Simulation summary

Compound	Symmetry	System	Functional	Result
CaPbCdO2ICl	Cm, no. 8	-	r²SCAN	static dielectric constant ε0 12.3
LiCaAs	P4/nmm	-	GGA-PBEsol	conduction-band effective mass 0.20 m0
Ti2PtAl5	Cmmm, no. 65	-	MS2	density of states N(E) averaged over approximately EF ± 0.2 eV 0.376 states/eV per atom
BeAg2GeS4	I-4, no. 82	+3.38% shear deformation between [110] and [001]	HSE	calculated energy gap 2.69 eV